First-principles data

When a neutral V_{Ge} center (site 1 of 4) in monoclinic ordered Ge0.8Si0.2 (C2/m) (30-atom simulation cell) is calculated with PBEsol (remark: doubtful), the net spin magnetization integrated over the cell is 0.192 Bohr magnetons and the maximum local spin moment is 0.018 Bohr magnetons.